| formula | symmetry | system | functional | remark | result |
|---|---|---|---|---|---|
| tetragonal PdPt3Ni4Ge2Ti2 | I4mm, No. 107 | - | DFT-PBEsol | - | calculated band gap 0.00 eV |
| hexagonal SrZnOTe | P63mc, No. 186 | - | N12 | - | mean high-frequency relative permittivity 5.935; directionally averaged long-wavelength refractive index 2.436 |
| Mn3Co7 | P4/mmm | - | MEAM (force field) | not the ground state | V/N 11.3 Å³ per atom |
| monoclinic Sc3AsSe2 | C2/m, No. 12 | - | DFT-PBEsol | - | electronic density of states near the Fermi level (within about 0.4 eV) 0.469 states/eV per atom |
| LiO | Pnma | (001) surface, 6.2 Å film | DFT-PBEsol | - | IP 3.80 eV |
| L12 MgPt3(111) surface | - | 11.3 Å slab | DFT-r2SCAN | - | surface formation energy 1.61 J m-2 |
| monoclinic ordered Mo0.75W0.25Te2 | Pm, No. 6 | - | r²SCAN+SOC | - | calculated band gap 0.00 eV |
| SrCuGaSi2 | I-4m2 | (100) surface, 4.3 Å film | HSEsol | doubtful | work function φ 3.56 eV |
| SrAuO2 | C2/m | - | DFT-r2SCAN | - | lattice parameter a 7.089 Å; unit-cell parameter b 9.853 Å; length of lattice vector c 3.623 Å |
| tetragonal GdCo2B2C | I4/mmm, No. 139 | - | DFT-PBEsol | - | electronic density of states near the Fermi level (within about 0.2 eV) 0.733 states/eV per atom; spin polarisation of the electronic states near the Fermi level 15.33 %; largest local magnetic moment (spin contribution) 6.754 μB |
| tetragonal HfNi2B2(100) surface | I4/mmm, No. 139 | 10.2 Å slab | DFT-HSE06 | doubtful: it includes the strain energy of another functional's geometry | surface formation energy 3.26 J m-2 |
| LiAg4Cu | Amm2 | - | DFT-HSE06 | - | ΔE_f -0.02 eV/atom |